crystal  space group  functional  calculated band-gap energy [eV]
BSi2P  I-42d  HSE  1.03